Calculated properties

lead diselenide (space group Pnnm) by r2SCAN+rVV10 -> mean electron mass 0.62 m_e
VPd4Ag (space group Pmmm) by r²SCAN -> shear modulus 62.2 GPa, Young's modulus 166 GPa, Poisson ratio 0.33, density 10.8 g/cm³, hydrostatic bulk modulus 164 GPa, universal anisotropy index 1.0
La2PtSe (space group R-3m) by r2SCAN+rVV10 -> permittivity at 633 nm (ε1) 0.82, permittivity at 633 nm (ε2) 3.7
BaCu2SiSe3S (space group P1) by r2SCAN+rVV10 -> distance to the next valence band 0.67 eV
C10H10Cl4MnN2 (space group C2/c) by r2SCAN+rVV10 -> electron density of states mass 9.0 m_e, effective density of conduction states at 300 K 6.8e+20 per cm³, distance to the next conduction band of its spin 0.00 eV, hole density of states mass 20 m_e, effective density of valence states at 300 K 2.2e+21 per cm³, distance to the next valence band of its spin 0.18 eV
BaSrAgAu (space group Amm2) by r²SCAN -> calculated band gap with spin-orbit coupling 0.00 eV
tetragonal pentatungsten trisilicide by r²SCAN -> permittivity at 633 nm (ε1) -2.0, permittivity at 633 nm (ε2) 23
Rb2Pa(BO3)2 (space group R-3m) by r²SCAN -> field gradient Vzz (Rb) 3.96 ×10²¹ V/m², field gradient's asymmetry (Rb) 0.00, quadrupole coupling size (Rb) 12.8 MHz, highest NQR line (Rb) 6.38 MHz, field gradient Vzz (B) 2.65 ×10²¹ V/m², field gradient's asymmetry (B) 0.00
ScIrZn (space group P-62m) by r²SCAN -> states at the Fermi level 0.60 per eV per atom
Fe2TiSi (space group P4/mmm) by r²SCAN -> electrons per atom (filled shells, Fe 3d) 7.1, band centre from the Fermi level (filled shells, Fe 3d) -2.43 eV, electrons per atom (filled shells, Ti 3d) 3.0, band centre from the Fermi level (filled shells, Ti 3d) -3.16 eV, electrons per atom (filled shells, Si 3p) 3.0, band centre from the Fermi level (filled shells, Si 3p) -5.01 eV
Na2In2GeSe6 (space group Cc) by r2SCAN+rVV10 -> mean Bader basin volume (Na) 10.6 Å³, mean Bader basin volume (In) 20.2 Å³, mean Bader basin volume (Ge) 15.1 Å³, mean Bader basin volume (Se) 39.1 Å³
Fe2NiPt3 (space group P4/mmm) by r²SCAN -> mean Bader basin volume (Fe) 10.0 Å³, mean Bader basin volume (Ni) 10.2 Å³, mean Bader basin volume (Pt) 17.3 Å³
Ce3FeAlS7 (space group P6_3) by r²SCAN -> electron mass (along c) 3.1 m_e
YCuAu4Zn2 (space group R-3m) by r²SCAN -> electrons per atom (filled shells, Zn 3d) 10, band centre from the Fermi level (filled shells, Zn 3d) -7.69 eV
Mg14ZnMnO16 (space group Pmmm) by r2SCAN+U -> elastic constant (C44) 144 GPa, elastic constant (C55) 144 GPa, elastic constant (C66) 145 GPa
Mn11Ta4O21 (space group P-3c1) by r2SCAN+U -> mean Bader charge (Mn) 1.53 e, mean Bader charge (Ta) 2.97 e, mean Bader charge (O) -1.37 e
FeRh2Cu2 (space group R-3m) by r²SCAN -> absorption of a small sphere in water (400 to 700 nm) 12 μm²/μm³, absorption of a small sphere in water (700 to 1350 nm) 4.1 μm²/μm³
ZrTi2Ni4As4 (space group Pm) by r²SCAN -> plasma frequency 0.94 eV, rms Fermi velocity 1.67 ×10⁵ m/s, resistivity times mean free path 104 ×10⁻¹⁶ Ω m², lowest plasma frequency 0.72 eV, highest plasma frequency 1.12 eV, resistivity times mean free path along best axis 78.2 ×10⁻¹⁶ Ω m²
In5Ga5Bi (space group P-6m2) by r²SCAN -> states at the Fermi level per eV per atom of its element (In 5s) 0.083, states at the Fermi level per eV per atom of its element (In 5p) 0.17, states at the Fermi level per eV per atom of its element (Ga 4s) 0.063, states at the Fermi level per eV per atom of its element (Ga 4p) 0.21, states at the Fermi level per eV per atom of its element (Bi 6s) 0.036, states at the Fermi level per eV per atom of its element (Bi 6p) 0.30
ErRhIn (space group P-62m) by r²SCAN -> mean Bader charge (Er) 1.57 e, mean Bader charge (Rh) -1.51 e, mean Bader charge (In) -0.06 e
Eu2NiPdGa4 (space group Amm2) by r²SCAN -> resistivity times mean free path along worst axis 21.1 ×10⁻¹⁶ Ω m², spin polarisation of current -19 %
DyNiIn2 (space group Cmcm) by r²SCAN -> interband ε2 (0.5 eV) 44, interband ε2 (0.75 eV) 26, interband ε2 (1 eV) 31, interband ε2 (1.25 eV) 25, interband ε2 (1.5 eV) 30, interband ε2 (2 eV) 19
Mg4IrPtGe2 (space group P-6m2) by r²SCAN -> mean Bader charge (Mg) 1.56 e, mean Bader charge (Ir) -3.05 e, mean Bader charge (Pt) -2.65 e, mean Bader charge (Ge) -0.28 e
RbKMgH4 (space group Cmcm) by r²SCAN -> electron mass (along c) 0.45 m_e, electron mass (along a) 0.50 m_e, electron mass (along b) 0.53 m_e